First-principles data

DFT-r2SCAN predicts that Pd8MnTe2 (C2/m) has a mean Bader charge (Mn) of 0.97 e, a mean Bader charge (Pd) of -0.20 e and a mean Bader charge (Te) of 0.31 e.

DFT-r2SCAN predicts that RhFeTi6 (I4/mmm) has a log moment slope with log volume of 6.18 and a hydrostatic bulk modulus of 127 GPa.

DFT-r2SCAN gives In4Pd5Zr (P4/mmm) a nearest neighbours (Zr–Pd) of 2.81 Å and a nearest neighbours (Pd–In) of 2.83 Å.

r2SCAN+U predicts that PuBaLiBr6 (P-31c) has a band centre from the valence band top (filled shells, Br 4p) of -1.97 eV.

DFT-r2SCAN predicts that ZnPd5Hf (P4/mmm) has a quadrupole coupling size (Zn) of 4.62 MHz and a highest NQR line (Zn) of 1.38 MHz.

r2SCAN+U gives SrCaNiP2O8 (P-1) a largest spin moment within a sphere of 1.71 μB.

r2SCAN+rVV10 predicts that PaTl2Br6 (P2_1/c) has a net moment of 0.11 μB/atom.

r2SCAN shifted to the HSE06 gap gives RbCO (I4/mmm) a refractive index at long wavelengths of 1.70, an electronic permittivity of 2.90, a refractive index at 589 nm of 1.73, a birefringence at long wavelengths of 0.351, a birefringence at 589 nm of 0.378 and a Abbe number of 31.

DFT-r2SCAN predicts that Pt2W (Cmcm) has an elastic constant (C11) of 552 GPa, an elastic constant (C12) of 209 GPa, an elastic constant (C13) of 191 GPa, an elastic constant (C22) of 523 GPa, an elastic constant (C23) of 204 GPa and an elastic constant (C33) of 547 GPa.

r2SCAN+U predicts that VCdF6 (P-1) has a nearest neighbours (V–F) of 1.84 Å and a nearest neighbours (Cd–F) of 2.20 Å.

r2SCAN+U predicts that NiNaRb2F6 (I4/mmm) has a net moment of 0.10 μB/atom.

r2SCAN+rVV10 predicts that UCs2AsSe6 (P-3m1) has a nearest neighbours (As–Se) of 2.65 Å, a nearest neighbours (U–Se) of 2.69 Å and a nearest neighbours (Cs–Se) of 3.75 Å.

DFT-r2SCAN predicts that Ta6Cr5Al (Immm) has a field gradient Vzz (Al) of 0.23 ×10²¹ V/m², a field gradient's asymmetry (Al) of 0.56, a quadrupole coupling size (Al) of 0.824 MHz and a highest NQR line (Al) of 0.235 MHz.

r2SCAN+rVV10 predicts that BiIn3Ba (I4mm) has a reflectance (450 nm) of 59 %, a reflectance (550 nm) of 59 %, a reflectance (633 nm) of 61 % and a reflectance (650 nm) of 60 %.

r2SCAN+rVV10 shifted to the HSE06 gap predicts that InCuRbBr6 (P1) has a refractive index at long wavelengths of 1.94, an electronic permittivity of 3.75, a refractive index at 589 nm of 2.33, a birefringence at long wavelengths of 0.172, a birefringence at 589 nm of 0.587 and an onset of direct absorption at 1 per μm of 2.15 eV.

DFT-r2SCAN gives Au5GeBi2 (Cm) an energy of formation of 0.06 eV/atom.

DFT-r2SCAN gives ZrTiPt (Amm2) a mean Bader basin volume (Zr) of 16.3 Å³, a mean Bader basin volume (Ti) of 13.9 Å³ and a mean Bader basin volume (Pt) of 24.0 Å³.

DFT-r2SCAN gives Ga2CoMg8 (C2/m) a net moment of 0.00 μB/atom.

r2SCAN+rVV10 predicts that C16H17AlBrNS (P-1) has a field gradient Vzz (N) of -4.63 ×10²¹ V/m², a field gradient's asymmetry (N) of 0.77, a quadrupole coupling size (N) of 2.29 MHz, a highest NQR line (N) of 2.15 MHz, a field gradient Vzz (Al) of 6.88 ×10²¹ V/m² and a field gradient's asymmetry (Al) of 0.11.

r2SCAN+rVV10 gives Tl2GeBr4 (C2/m) an electrons per atom (filled shells, Br 4p) of 5.3 and a band centre from the valence band top (filled shells, Br 4p) of -2.29 eV.

DFT-r2SCAN gives brannerite-type V2ZnO6 (C2/m) an elastic constant (C11) of 138 GPa, an elastic constant (C12) of 83.2 GPa, an elastic constant (C13) of 30.0 GPa, an elastic constant (C22) of 231 GPa, an elastic constant (C23) of 79.3 GPa and an elastic constant (C33) of 86.8 GPa.

DFT-r2SCAN predicts that Zr4NiSn (P4/mcc) has a quadrupole coupling size (Ni) of 16.5 MHz, a highest NQR line (Ni) of 8.26 MHz, a field gradient Vzz (Sn) of 18.1 ×10²¹ V/m² and a field gradient's asymmetry (Sn) of 0.00.

DFT-r2SCAN predicts that TcRa3O6 (C2/m) has an energy above hull of 0.0 meV/atom, a cohesive energy of 5.15 eV/atom, a density of 8.09 g/cm³ and a formation energy with spin-orbit coupling of -2.381 eV/atom.

DFT-r2SCAN predicts that RbY(NH2)4 (C2/c) has a volume of 11.7 Å³/atom.